DFT results

[r2SCAN meta-GGA] Mo (space group Im-3m), ordered alloy with Ni on 1 of 16 Mo sites, neutral Mo15Ni cell of symmetry Pm-3m, in tension along [100], other stresses relaxed: lateral strain normal to both the tensile axis and [010] at 1% elongation = -0.3 %, lateral strain normal to both the tensile axis and [010] at 2.5% elongation = -0.7 %, lateral strain normal to both the tensile axis and [010] at 5% elongation = -1.4 %, lateral strain normal to both the tensile axis and [010] at 7.5% elongation = -2.1 %, lateral strain normal to both the tensile axis and [010] at 10% elongation = -2.8 %, lateral strain normal to both the tensile axis and [010] at 11.2% elongation = -3.2 %